Simulation summary

- La5Ir2Ag2 [Cmce, #64]: r2SCAN meta-GGA mean net atomic charge of La from Bader analysis 1.28 e, mean net atomic charge of Ir from Bader analysis -1.93 e, mean net atomic charge of Ag from Bader analysis -1.27 e
- MnB [I4_1/amd, #141]: r2SCAN meta-GGA shear modulus 199 GPa, elastic modulus 472 GPa, Poisson coefficient 0.19, mass per unit volume 6.50 g/cm3, bulk modulus −V(∂P/∂V) 250 GPa, universal elastic anisotropy index 0.08 [lab value: MnB (FeB type, Pnma): density 6.37 g/cm³ (X-ray density, X-ray diffraction)]
- Sn2P2S6 [R-3, #148]: r2SCAN+rVV10 shifted to the HSE06 gap n⊥c (λ = 589 nm) 3.37, index of refraction along c at a wavelength of 589 nm 2.75 [lab value: Sn2P2S6 (Pc): refractive index 2.8 (single crystal, at 1313 nm)]
- SrAu2GaAl [P4/nmm, #129]: r2SCAN meta-GGA n(Au 5d) per atom summed over filled states 9.6, occupied Au 5d band centre relative to EF -5.18 eV, n(Ga 4s) per atom summed over filled states 1.5, occupied Ga 4s band centre relative to EF -6.34 eV, n(Ga 4p) per atom summed over filled states 2.6, occupied Ga 4p band centre relative to EF -2.92 eV
- BiZnF6 [R-3, #148]: r2SCAN meta-GGA maximum ρλ over the transport axes 39.6 ×10⁻¹⁶ Ω m²
- EuZn2Ge2 [I4/mmm]: r2SCAN meta-GGA n(Eu 5d) per atom summed over filled states 1.9, occupied Eu 5d band centre relative to EF -4.05 eV, n(Eu 4f) per atom summed over filled states 6.9, occupied Eu 4f band centre relative to EF -0.61 eV, n(Zn 3d) per atom summed over filled states 9.9, occupied Zn 3d band centre relative to EF -8.13 eV
- FeTiRuO6 [P-31c, #163]: r2SCAN+U shear modulus 101 GPa, elastic modulus 258 GPa, Poisson coefficient 0.28, mass per unit volume 5.34 g/cm3, bulk modulus −V(∂P/∂V) 191 GPa, universal elastic anisotropy index 0.22
- Ba3Cu2Zn4 [P-6m2]: r2SCAN meta-GGA DOS at the Fermi level 0.55 per eV per atom
- WRu4Al3 [I4/mmm, #139]: r2SCAN meta-GGA optical dielectric constant (real part, 633 nm) 19, imaginary part of the dielectric constant at a wavelength of 633 nm 22
- C13H7F6N5 [C2/c, #15]: r2SCAN+rVV10 ⟨V_Bader⟩(C) 8.5 Å³, ⟨V_Bader⟩(H) 5.7 Å³, ⟨V_Bader⟩(N) 13.1 Å³, ⟨V_Bader⟩(F) 15.3 Å³
- SrCa3V4O12 [Pm, #6]: r2SCAN+U highest spin moment in any atom-centred sphere 0.75 μB, avg. spin splitting (VBM − 1 eV to VBM) 0.006 eV, average spin splitting in the lowest 1 eV of unoccupied states 0.007 eV, relative energy of the lowest-lying non-altermagnetic spin structure (lowest altermagnet taken as zero) 8.4 meV per magnetic atom
- AgNbF6 [P-31c, #163]: HSE06 hybrid DFT calculated VBM–CBM gap 4.47 eV
- YHfIn6 [P4/mmm, #123]: r2SCAN meta-GGA L* (CIELAB colour) 85, a* value -3, yellowness (b*) 2, C*ab 4
- VMnIrGa [I-4m2, #119]: r2SCAN meta-GGA mean imaginary part of the interband dielectric function from 800 to 2500 nm 39
- Ba6N3IBr2 [P-3m1]: r2SCAN+rVV10 shifted to the HSE06 gap RI (long-wavelength limit) 2.24, electronic contribution to the dielectric constant 5.02, n at 589 nm 2.43, zero-frequency electronic birefringence Δn(0) 0.003, birefringence (λ = 589 nm) 0.016, absorption threshold for vertical transitions at α = 1 μm⁻¹ 2.43 eV
- BaGdCuTeSe2 [Cmcm, #63]: r2SCAN+rVV10 shifted to the HSE06 gap refractive index n along [100] at λ = 589 nm 2.95, nb(589 nm) 2.83, index of refraction along c at a wavelength of 589 nm 2.99
- Sr4Ag2Zn [R-3m, #166]: r2SCAN meta-GGA Im ε_inter at ħω = 3 eV 5.2, Im ε_inter at ħω = 5 eV 2.9
- Ta8Al7 [P4_2/mnm, #136]: r2SCAN meta-GGA mean imaginary part of the interband dielectric function from 800 to 2500 nm 51
- Ba2PtZn3Sn4 [P-4m2], 119Sn Mössbauer spectrum: r2SCAN meta-GGA mean isomer shift δ with respect to CaSnO3 or SnO2 2.06 mm/s
- Y2Mg3Cu4 [C2/m, #12]: r2SCAN meta-GGA Im ε_inter at ħω = 0.5 eV 91, Im ε_inter at ħω = 0.75 eV 53, Im ε_inter at ħω = 1 eV 36, Im ε_inter at ħω = 1.25 eV 27, Im ε_inter at ħω = 1.5 eV 24, Im ε_inter at ħω = 2 eV 14
- Ba2Co2ClF7 [P2_1/m, #11]: r2SCAN+U n(Ba 5p) per atom summed over filled states 6.0, band center ε_5p − E_VBM of occupied Ba states -10.68 eV, n(Co 3d) per atom summed over filled states 7.2, band center ε_3d − E_VBM of occupied Co states -2.26 eV, n(Cl 3p) per atom summed over filled states 5.7, band center ε_3p − E_VBM of occupied Cl states -2.34 eV
- CuFeTeO6 [P42nm]: r2SCAN+U zz component of the Te electric-field-gradient tensor in its principal axis system -2.34 ×10²¹ V/m², EFG asymmetry (Te) 0.53
- cubic ErH3: r2SCAN meta-GGA C11 108 GPa, C12 107 GPa, C44 109 GPa
- WCrMn [Imma, #74]: r2SCAN meta-GGA N(EF) with SOC 0.96 per eV per atom, cohesive energy with SOC 4.57 eV/atom
- CaTa2O6 [P4_2/mnm, #136]: r2SCAN+SOC Eg (r2SCAN+SOC) 3.14 eV [lab value: CaTa2O6 (phase not stated): band gap 4.0 eV]
- Sc4IrAu3 [P4/mmm, #123]: r2SCAN meta-GGA free-carrier plasma frequency 5.56 eV, vF,rms 5.83 ×10⁵ m/s, resistivity–mean free path product (ρλ) 9.86 ×10⁻¹⁶ Ω m², minimum unscreened plasma frequency 5.47 eV, largest principal plasma frequency 5.61 eV, resistivity–mean free path product along the best axis 9.43 ×10⁻¹⁶ Ω m²
- Ta5Cu [C2/m, #12]: r2SCAN meta-GGA bandwidth of hyperbolic dispersion 0.00 eV, mean imaginary part of the interband dielectric function from 800 to 2500 nm 53
- monoclinic Li2MnO3: r2SCAN+U C46 -12.7 GPa
- Hf2MoIr [P4/mmm, #123]: r2SCAN meta-GGA enthalpy of formation -0.63 eV/atom
- InGaBi [I4mm, #107]: r2SCAN+rVV10 DOS at the Fermi level 0.48 per eV per atom
- LiAsF6·H2O [Imma]: r2SCAN meta-GGA absolute value of the nuclear quadrupole coupling constant of hydrogen 0.276 MHz, highest NQR transition frequency for H 0.215 MHz, zz component of the As electric-field-gradient tensor in its principal axis system -2.09 ×10²¹ V/m², EFG asymmetry (As) 0.27, absolute value of the nuclear quadrupole coupling constant of arsenic 15.7 MHz, highest NQR transition frequency for As 7.95 MHz
- LaSeF [P6_3/mmc, #194]: r2SCAN+rVV10 basal-plane hole effective mass 0.97 m0, hole mass parallel to the c-axis 3.6 m0